B2GP-PLYP-D3(BJ)//ωB97X-D3(BJ) gives gaseous HfCp(OH) (name: (cyclopentadienyl)(hydroxo)hafnium) (remark: not checked against measurements; spin-contaminated) a vertical EA of 0.19 eV, an AEA of 0.24 eV and a VDE (anion) of 0.23 eV.
ωB97M-V//ωB97X-D3(BJ) gives gaseous TiI2 (name: titanium diiodide) (remark: not checked against measurements; probably a little low, as the bonds to iodine come out too short) a vertical EA of 1.46 eV.
B2GP-PLYP-D3(BJ)//ωB97X-D3(BJ) gives gaseous TaOI (name: iodooxotantalum) (remark: not checked against measurements; a ground state's spin is unsure; probably a little low, as the bonds to iodine come out too short) a vertical EA of 1.73 eV.
B2GP-PLYP-D3(BJ)//ωB97X-D3(BJ) predicts that gaseous Cu(OAc) (name: (acetato)copper) (remark: not checked against measurements) has a vertical EA of 0.80 eV, an adiabatic electron affinity (rearranged anion) of 1.11 eV and a vertical detachment energy of the rearranged anion of 1.92 eV.
PBE0-D3(BJ)//ωB97X-D3(BJ) gives gaseous SrI2 (name: strontium diiodide) (remark: not checked against measurements; probably a little low, as the bonds to iodine come out too short) a vertical EA of 1.10 eV and a VDE (anion) of 1.40 eV.
ωB97M-V//ωB97X-D3(BJ) gives gaseous FeCl(CO)2 (name: dicarbonylchloroiron) (remark: not checked against measurements; a ground state's spin is unsure; spin-contaminated) a vertical EA of 1.40 eV.
PBE0-D3(BJ)//ωB97X-D3(BJ) predicts that gaseous CrCp (name: (cyclopentadienyl)chromium) (remark: not checked against measurements) has a vertical EA of 0.86 eV, an AEA of 0.94 eV and a VDE (anion) of 1.06 eV.
ωB97M-V//ωB97X-D3(BJ) gives gaseous PdI (name: palladium monoiodide) (remark: not checked against measurements; includes a large, rough spin-orbit shift; probably a little low, as the bonds to iodine come out too short) a vertical EA of 2.17 eV and a VDE (anion) of 2.19 eV.
B2GP-PLYP-D3(BJ)//ωB97X-D3(BJ) predicts that gaseous AlH2Cl (name: chlorodihydridoaluminium) (remark: not checked against measurements) has a vertical EA of 0.02 eV, an AEA of 0.54 eV and a VDE (anion) of 1.44 eV.
r2SCAN-D4//ωB97X-D3(BJ) gives gaseous TiFCl (name: chlorofluorotitanium) (remark: not checked against measurements) a vertical EA of 0.96 eV.
B2GP-PLYP-D3(BJ)//ωB97X-D3(BJ) predicts that gaseous TiI3 (name: titanium triiodide) (remark: not checked against measurements; probably a little low, as the bonds to iodine come out too short) has a vertical EA of 1.94 eV and a VDE (anion) of 2.65 eV.
ωB97M-V//ωB97X-D3(BJ) gives gaseous ZrI (name: zirconium monoiodide) (remark: not checked against measurements; a ground state's spin is unsure; probably a little low, as the bonds to iodine come out too short) a vertical EA of 1.15 eV.
r2SCAN-D4//ωB97X-D3(BJ) gives gaseous Ni(MeCp)(OH) (name: hydroxo(methylcyclopentadienyl)nickel) (remark: not checked against measurements; the double hybrid and the other functionals disagree) a vertical EA of 0.53 eV, an AEA of 0.86 eV and a VDE (anion) of 1.46 eV.
ωB97M-V//ωB97X-D3(BJ) gives gaseous Sc(OH) (name: hydroxoscandium) (remark: not checked against measurements; spin-contaminated) a vertical EA of 0.31 eV, an AEA of 0.48 eV and a VDE (anion) of 0.60 eV.
CCSD(T)//ωB97X-D3(BJ) gives gaseous SiS (name: silicon monosulfide) (remark: not checked against measurements) a vertical EA of 0.34 eV, an AEA of 0.51 eV and a VDE (anion) of 0.56 eV.
ωB97M-V//ωB97X-D3(BJ) predicts that gaseous MoI4 (name: molybdenum tetraiodide) (remark: not checked against measurements; probably a little low, as the bonds to iodine come out too short) has a vertical EA of 2.66 eV.
B2GP-PLYP-D3(BJ)//ωB97X-D3(BJ) gives gaseous NiS (name: nickel monosulfide) (remark: not checked against measurements; the double hybrid and the other functionals disagree; spin-contaminated; an electronic state is unsure; not a one-electron transition, so may not be a spectrum's first strong band) a vertical EA of 0.99 eV.
CCSD(T)//ωB97X-D3(BJ) gives gaseous Mo(CO)2(CNMe) (name: dicarbonyl(methyl isocyanide)molybdenum) (remark: not checked against measurements) a vertical EA of 0.81 eV, an AEA of 1.10 eV and a VDE (anion) of 1.16 eV.
ωB97M-V//ωB97X-D3(BJ) predicts that gaseous Co(CO)2 (name: dicarbonylcobalt) (remark: not checked against measurements; the double hybrid and the other functionals disagree; spin-contaminated) has a vertical EA of 0.54 eV.
CCSD(T)//ωB97X-D3(BJ) gives gaseous IrOI (name: iodooxoiridium) (remark: not checked against measurements; a ground state's spin is unsure; probably a little low, as the bonds to iodine come out too short) a vertical EA of 2.43 eV.
r2SCAN-D4//ωB97X-D3(BJ) gives gaseous Si(SiCl3)Cl (name: chloro(trichlorosilyl)silicon) (remark: not checked against measurements) a vertical EA of 2.12 eV, an AEA of 2.52 eV and a VDE (anion) of 2.79 eV.
PBE0-D3(BJ)//ωB97X-D3(BJ) predicts that gaseous RuI3 (name: ruthenium triiodide) (remark: not checked against measurements; probably a little low, as the bonds to iodine come out too short) has a vertical EA of 3.02 eV and a VDE (anion) of 3.81 eV.
B2GP-PLYP-D3(BJ)//ωB97X-D3(BJ) predicts that gaseous LaH (name: lanthanum monohydride) (remark: not checked against measurements; spin-contaminated) has a vertical EA of 0.56 eV, an AEA of 0.59 eV and a VDE (anion) of 0.65 eV.
B2GP-PLYP-D3(BJ)//ωB97X-D3(BJ) gives gaseous CuBr2 (name: copper dibromide) (remark: not checked against measurements; the double hybrid and the other functionals disagree) a vertical EA of 4.94 eV, an AEA of 4.97 eV and a VDE (anion) of 5.10 eV.
CCSD(T)//ωB97X-D3(BJ) predicts that gaseous CrO2H2 (name: dihydridodioxochromium) (remark: not checked against measurements) has a vertical EA of 2.37 eV and an AEA of 3.04 eV.
B2GP-PLYP-D3(BJ)//ωB97X-D3(BJ) gives gaseous Zr(SH) (name: (sulfanyl)zirconium) (remark: not checked against measurements; a ground state's spin is unsure; spin-contaminated; the neutral has a lower form) a vertical EA of 0.99 eV.
CCSD(T)//ωB97X-D3(BJ) predicts that gaseous CuF2 (name: copper difluoride) (remark: not checked against measurements) has a vertical EA of 3.39 eV, an AEA of 3.42 eV and a VDE (anion) of 3.68 eV.
ωB97M-V//ωB97X-D3(BJ) predicts that gaseous La(iPrCp)2 (name: bis(isopropylcyclopentadienyl)lanthanum) (remark: not checked against measurements; spin-contaminated; not a one-electron transition, so may not be a spectrum's first strong band) has a vertical EA of 0.25 eV.
B2GP-PLYP-D3(BJ)//ωB97X-D3(BJ) predicts that gaseous Mo(PMe3) (name: (trimethylphosphine)molybdenum) (remark: not checked against measurements; a ground state's spin is unsure; spin-contaminated; an electronic state is unsure) has a vertical EA of -0.01 eV and an AEA of 0.00 eV.
r2SCAN-D4//ωB97X-D3(BJ) gives gaseous Ta(NEtMe) (name: (ethylmethylamido)tantalum) (remark: not checked against measurements) a vertical EA of 0.17 eV, an AEA of 0.22 eV and a VDE (anion) of 0.29 eV.
r2SCAN-D4//ωB97X-D3(BJ) predicts that gaseous Zr(NH2) (name: amidozirconium) (remark: not checked against measurements; a ground state's spin is unsure; not a one-electron transition, so may not be a spectrum's first strong band) has a vertical EA of 0.51 eV.
ωB97M-V//ωB97X-D3(BJ) predicts that gaseous CrO2(OH)2 (name: dihydroxodioxochromium) (remark: not checked against measurements; unsure, as CCSD(T) disagrees; the double hybrid and the other functionals disagree) has a vertical EA of 2.20 eV, an AEA of 2.99 eV and a VDE (anion) of 3.94 eV.